r2SCAN on HSE06 geometries gives a Hf–vacancy defect pair (Hf$_{\mathrm{Y}}$–V$_{\mathrm{O}}$) in cubic Y$_2$O$_3$ (charge 0, spin 1/2, on the Y site with 6 O at a mean 2.28 Å, about C1 symmetry, nucleus: O with 4 Y at 2.23 to 2.29 Å, 4.51 Å from the atom with the most spin) (remark: in a test radical the isotropic part was over 25% off the all-electron value) an isotropic ¹⁷O hyperfine coupling a of -9.35 MHz and an axial ¹⁷O hyperfine coupling b (A∥ = a + 2b) of -1.90 MHz.
ωB97M-V//ωB97X-D3(BJ) gives the gas-phase protolysis WH2Cp2 + CH3CH(CH3)OH → WH(CH3CH(CH3)O)Cp2 + H2 a Eckart tunneling factor at the highest transition state (100 °C) of 4.4, a Eckart tunneling factor at the highest transition state (200 °C) of 2.2, a Eckart tunneling factor at the highest transition state (300 °C) of 1.7 and a Eckart tunneling factor at the highest transition state (400 °C) of 1.4.